DFT results

crystal & system & functional & remark & electrostatic potential step at s = 4.45 Å (vacuum above minus below) [V] \\
\hline
monolayer Al$_{2}$S$_{2}$Se in the α-In$_{2}$Se$_{3}$ structure with atomic sequence S–Al–S–Al–Se from bottom to top & polar form with its fourfold metal at the bottom, uniform polarization reversal at fixed lattice, starting from fourfold metal below and sixfold above, s = path length over all atoms & r²SCAN+rVV10 & not checked against measurements & 2.27 \\